Computed values

We ran harmonic transition-state theory on optB88-vdW//rev-vdW-DF2 on the reaction Al(acac)(CH3)2* → Al(CH3)2* + acac* on Mo(111) (acac: acetylacetonate) (remark: the same calculation in rev-vdW-DF2 missed its lab check on barriers; the barrier may be far too high, as the path may not begin at the reactant's lowest pose) and found that its 200 °C forward rate constant, log10(k/s⁻¹) is 8.1, its 300 °C forward rate constant, log10(k/s⁻¹) is 8.9, its 400 °C forward rate constant, log10(k/s⁻¹) is 9.5, its log10 of the backward rate constant in site⁻¹ s⁻¹ at 300 °C and unit coverages is 6.2 and its log10 of the reaction probability per incident gas molecule at 300 °C is 0.0.

We ran harmonic transition-state theory on optB88-vdW//rev-vdW-DF2 on the bond scission of adsorbed N<sub>2</sub>H<sub>4</sub> that gives NH<sub>2</sub>NH* and H* on ruthenium (10-11) (remark: the same calculation in rev-vdW-DF2 missed its lab check on barriers) and found that its 200 °C forward rate constant, log10(k/s⁻¹) is 6.6, its 300 °C forward rate constant, log10(k/s⁻¹) is 7.8, its 400 °C forward rate constant, log10(k/s⁻¹) is 8.5, its log10 of the backward rate constant in site⁻¹ s⁻¹ at 300 °C and unit coverages is 0.0 and its log10 of the reaction probability per incident gas molecule at 300 °C is 0.0.

We ran harmonic transition-state theory on RPBE//rev-vdW-DF2 on the surface reaction cyclo[CCCH<sub>2</sub>CH<sub>2</sub>CHCHCH<sub>2</sub>CH](ads) → cyclo[CCCH<sub>2</sub>CHCHCHCH<sub>2</sub>CH](ads) + H(ads) on Rh(211) and found that its 200 °C forward rate constant, log10(k/s⁻¹) is 6.3, its 300 °C forward rate constant, log10(k/s⁻¹) is 7.4, its 400 °C forward rate constant, log10(k/s⁻¹) is 8.3 and its log10 of the backward rate constant in site⁻¹ s⁻¹ at 300 °C and unit coverages is 6.2.

We ran harmonic transition-state theory on RPBE//rev-vdW-DF2 on Cl loss from MoO<sub>2</sub>Cl<sub>2</sub>* to give MoO<sub>2</sub>Cl* and Cl* on the Si-terminated (112) facet of tetragonal-phase MoSi<sub>2</sub> already carrying 12.1 O adatoms per nm² (1.24 nm² cell) (remark: the surface itself rearranges; an adsorbed state may be short-lived; it may split as it lands; the layer has a lower arrangement that the search missed; the saddle has no imaginary mode on a rigid slab; the layer rearranges into a higher form than its reference, and a lower one may exist; may include a further rebuilding of the surface; DFT didn't follow the whole path) and found that its 200 °C forward rate constant, log10(k/s⁻¹) is -22.6, its 300 °C forward rate constant, log10(k/s⁻¹) is -16.7 and its 400 °C forward rate constant, log10(k/s⁻¹) is -12.6.